Formula; Space group; Theory; Result
rhombohedral OsGdEu2O6; No. 148; HSE06 hybrid DFT; calculated min. direct gap 0.37 eV
Bi2CuTiO6; P21/c; HSE06 hybrid DFT; "calculated min. direct gap 2.97 eV; calculated E_gap with SO coupling 2.90 eV"
schneiderhöhnite (Fe4As5O13); -; HSE06 hybrid DFT; calculated min. direct gap 1.63 eV
Gd2W3O12; Pbcn; HSE06 hybrid DFT; "calculated min. direct gap 6.23 eV; calculated E_gap with SO coupling 6.15 eV"
cubic Li10B14O25Cl2; No. 196; HSE06 hybrid DFT; "calculated min. direct gap 8.30 eV; calculated E_gap with SO coupling 8.30 eV"
triclinic C24H26N4; No. 2; HSE06 hybrid DFT; "calculated min. direct gap 3.46 eV; calculated E_gap with SO coupling 3.44 eV"
Rb2Li3I5; C2/m; HSE06 hybrid DFT; "calculated min. direct gap 4.97 eV; calculated E_gap with SO coupling 4.67 eV; calculated minimum direct band gap with spin-orbit coupling 4.67 eV"
monoclinic ScCuAgF6; No. 15; r2SCAN meta-GGA; calculated min. direct gap 1.10 eV